Simulation summary

| formula | space group | case | theory | remark | result |
|---|---|---|---|---|---|
| GeSiS3 | P21/c | - | r2SCAN+rVV10 | - | ΔEf -0.61 eV atom⁻¹ |
| GdOCl | P4/nmm | - | DFT-HSE06 | - | largest single-site spin moment (m_max) 6.847 Bohr magnetons |
| In2Al3As2Sb3 | Cm | Sn at the As position (next to 1 Al and 3 In), 1 in 6 | optB88-vdW | doubtful: it includes the strain energy of another functional's geometry | substitution energy E_sub 1.32 eV |
| Zr3N2 | R-3c | - | DFT-PBEsol | - | volume 14.1 Å^3/atom |